Computed values

## SnSiO4 (Pmn21)
PET-OMat-S (machine-learned potential) results
mean lattice thermal conductivity at 300 K: 11.35 W/(m K)
mean lattice thermal conductivity at 300 K with a single isotope of each element: 11.56 W/(m K)

## GaScAl₃N₅ (P1)
DFT (PBEsol) results
volume: 11.3 Å³ per atom